First-principles data

Zn3Te2Se (Cc), F_Se
functional: r2SCAN+rVV10 with HSE06 band edges
(−1/+1) level relative to the valence band maximum: 1.35 eV
(−1/+1) level's depth below the conduction band minimum: 0.87 eV

wurtz-kesterite SnZnLi2Se4, V_Se, site 2a at 0.87 0.35 0.75
functional: HSE06
remark: further charges may be stable
(+1/+2) level relative to the valence band maximum: 0.74 eV
(+1/+2) level's depth below the conduction band minimum: 1.84 eV
(0/+1) level relative to the valence band maximum: 0.85 eV
(0/+1) level's depth below the conduction band minimum: 1.72 eV

BaZn2F6 (P-31m), (10-10) surface, ending in half a plane of BaF2 over Zn
functional: r²SCAN
position of filled surface states above the valence band edge: 0.19 eV
mean of the two principal surface stresses (tension positive): 0.0 N/m

Bi6O8S (R-3), neutral V_S, S-rich
functional: r²SCAN
defect formation energy without geometry optimisation: 3.16 eV
change in total magnetization: 0.0 μ_B

Bi2PdRuHf2 (I-42d), Sn_Bi, in the growth that favours it most
functional: r2SCAN with HSE06 band edges
defect formation energy E^f for a mid-gap Fermi level: 0.37 eV

disilicon dinitride oxide (Cmc21), P_Si
functional: r²SCAN
metastable (0/+1) level relative to the valence band maximum: 4.61 eV
metastable (−1/0) level relative to the valence band maximum: 3.32 eV
metastable (−2/−1) level relative to the valence band maximum: 5.57 eV

VCu3SeS3 (R3m), (02-21)-oriented surface, outermost layer 3 Cu, subsurface S, from the bulk band edges
functional: HSE06
E_vac − E_CBM: 4.8 eV

AlCuTeS (Cc), S_Te, in the growth that favours it most
functional: r2SCAN with HSE06 band edges
formation energy in the 0 charge state with the Fermi level at the valence band maximum: 0.21 eV
formation energy in the -1 charge state with the Fermi level at the valence band maximum: 2.69 eV
formation energy in the -2 charge state with the Fermi level at the valence band maximum: 4.94 eV
formation energy in the -3 charge state with the Fermi level at the valence band maximum: 8.16 eV

SnCdCu2Te3S (Cm), (010)-oriented surface, outermost layer a half layer of Te, subsurface Cu, from the bulk band edges
functional: HSE06
ionisation energy: 5.5 eV

TiSc2CaO6 (R3), H_i
functional: HSE06
(0/+1) level relative to the valence band maximum: 4.17 eV
(0/+1) level's depth below the conduction band minimum: 1.03 eV
(−1/0) level relative to the valence band maximum: 4.46 eV
(−1/0) level's depth below the conduction band minimum: 0.74 eV

Cu3Ag3P2S8 (P1), Cd_Ag, site 1a at 0.01 0.47 0.74
functional: r2SCAN with HSE06 band edges
remark: further charges may be stable
(−1/+1) level relative to the valence band maximum: 1.91 eV
(−1/+1) level's depth below the conduction band minimum: 0.42 eV

Ca1.3Sr0.7CuO3 (Immm), chemically disordered alloy
functional: r²SCAN
cell volume per atom: 13 Å^3/atom

chalcopyrite Ga0.5Al0.5P, self-localized electron
functional: r²SCAN
remark: no self-trapped carrier was found
E_ST: 0.00 eV

CaHAsO4·H2O (Pbcn), F_O, site 8d at 0.11 0.01 0.66, in the growth that favours it most
functional: r2SCAN+rVV10 with HSE06 band edges
formation energy in the +1 charge state with the Fermi level at the valence band maximum: -2.13 eV
formation energy in the 0 charge state with the Fermi level at the valence band maximum: 2.34 eV
formation energy in the -1 charge state with the Fermi level at the valence band maximum: 5.35 eV

alpha-CaAlF5 (C2/c), (11-2) surface, ending in F over F and F
functional: r²SCAN
perpendicular relaxation of the outermost fluorine atoms away from the slab's central plane: -0.09 Å

Zr3(AsO4)4(O2)2 (P-1), (1-11) surface, ending in O (out of 3 O) over 2 O (out of 3 O) and O
functional: r²SCAN
surface formation energy: 0.5 J/m^2

bulk 2H-tungsten diselenide (P63/mmc), La diffusing interstitially, charge state +3
functional: HSE06
remark: r2SCAN's barrier changed by -0.38 eV from the smaller supercell to the larger, so it may not be converged in the cell's size
energy barrier for migration within the (0 0 1) plane: 1.76 eV

Aurivillius-phase strontium bismuth tantalate (Cmc21), Sr vacancy diffusion, ion charge: 2, path: the easiest
functional: r2SCAN on a learned potential's paths
diffusion barrier: 3.99 eV

Zn2BaSi2O7 (Cmcm), N_O, site 8g at 0.19 0.97 0.25, in the growth that favours it most
functional: r2SCAN with HSE06 band edges
formation energy in the +1 charge state with the Fermi level at the valence band maximum: 1.54 eV
formation energy in the 0 charge state with the Fermi level at the valence band maximum: 2.40 eV
formation energy in the -1 charge state with the Fermi level at the valence band maximum: 4.83 eV

ZnCaBaP2 (Cmc21), V_Ba
functional: HSE06
remark: further charges may be stable
(−2/+2) level relative to the valence band maximum: 0.16 eV
(−2/+2) level's depth below the conduction band minimum: 1.04 eV

HfK2H6 (P-62m), V_Hf, in equilibrium with the phases into which the crystal would decompose
functional: r2SCAN with HSE06 band edges
formation energy in the +4 charge state with the Fermi level at the valence band maximum: 0.08 eV
formation energy in the +3 charge state with the Fermi level at the valence band maximum: 0.44 eV
formation energy in the +2 charge state with the Fermi level at the valence band maximum: 0.17 eV
formation energy in the +1 charge state with the Fermi level at the valence band maximum: 2.81 eV
formation energy in the 0 charge state with the Fermi level at the valence band maximum: 4.61 eV
formation energy in the -2 charge state with the Fermi level at the valence band maximum: 12.28 eV

layered antiperovskite Na4OI2, (001)-oriented surface, outermost layer I, subsurface Na
functional: r²SCAN
perpendicular relaxation of the outermost iodine atoms away from the slab's central plane: 0.06 Å

MnSrAsF (P4/nmm), (101)-oriented surface, outermost layer Sr, subsurface MnF, from the bulk band edges
functional: r²SCAN
ionisation energy: 2.5 eV

CsCuUSe3 (Cmcm), (100) surface, ending in CsCuUSe3 over CsCuUSe3, from the bulk band edges
functional: r2SCAN+rVV10
E_vac − E_CBM: 3.6 eV